First-principles data

Zn on the Si site in β-Si3N4 [No. 176] (overall spin moment 2 μB when the defect charge is 0, 1 μB when it is -1) was studied in HISS (remark: such values missed their lab check), where its relaxation energy in charge state 0, from the equilibrium geometry of charge state -1 equals 0.81 eV, its S (q = 0, from the q = -1 geometry) equals 12, its effective vibrational quantum ħΩ at charge 0 along the generalized coordinate Q between charge states 0 and -1 equals 59 meV, its relaxation energy in charge state -1, from the equilibrium geometry of charge state 0 equals 0.95 eV, its S (q = -1, from the q = 0 geometry) equals 13 and its effective vibrational quantum ħΩ at charge -1 along the generalized coordinate Q between charge states 0 and -1 equals 66 meV.

An interstitial Rh atom in wurtzite GaN (overall spin moment 2 μB when the defect charge is +1, 1 μB when it is 0) was studied in DD-r2SCAN (remark: such values missed their lab check), where its relaxation energy in charge state +1, from the equilibrium geometry of charge state 0 equals 0.92 eV.

Within DD-r2SCAN, an interstitial C atom in monoclinic HfO2 [No. 14] (spin-polarized, total moment 1 μB at charge state +3 and 0 μB at charge state +2, not the lowest-energy structure but a metastable one at charge state +2) (remark: one charge is never the lowest (negative U); such values missed their lab check) is found to have a relaxation energy in charge state +3, from the equilibrium geometry of charge state +2 of 1.97 eV, a S (q = +3, from the q = +2 geometry) of 51, an effective vibrational quantum ħΩ at charge +3 along the generalized coordinate Q between charge states +3 and +2 of 36 meV, a relaxation energy in charge state +2, from the equilibrium geometry of charge state +3 of 1.94 eV, a S (q = +2, from the q = +3 geometry) of 46 and an effective vibrational quantum ħΩ at charge +2 along the generalized coordinate Q between charge states +3 and +2 of 39 meV.

Within HISS, Se on O's site in InGaZnO4 [P2/m] (with its cations ordered, on the O site with 1 Ga + 3 In neighbours at a mean 2.15 Å, net spin 0 μB at charge +4 and 1 μB at charge +3) (remark: it has rearranged away from the named sites; one charge is never the lowest (negative U); an unsure charge correction; such values missed their lab check) is found to have a relaxation energy in charge state +4, from the equilibrium geometry of charge state +3 of 2.36 eV, a S (q = +4, from the q = +3 geometry) of 55, an effective vibrational quantum ħΩ at charge +4 along the generalized coordinate Q between charge states +4 and +3 of 41 meV and an effective vibrational quantum ħΩ at charge +3 along the generalized coordinate Q between charge states +4 and +3 of 23 meV.